Calculated properties

Compound, Symmetry, Functional, min. optical phonon freq. at Γ (imag. as negative) [1/cm]
tetragonal AgTi4, "I4/mmm, tetragonal", EAM (force field), 82.58
Mg2Hg3Te5, I-4m2, GGA-PBEsol, 20.20